DFT results

Task: estimate the TASK result for interstitial Li near the interface of amorphous HfO2 on amorphous In3GaZn2O8 (0.3 Å into the amorphous In3GaZn2O8 from interface 2, bonded to 4 O + 1 Zn at charge +1) (remark: one site in one model; shallow levels aren't counted).
Answer: stable charge state q for any EF in the a-In3GaZn2O8 gap 1 e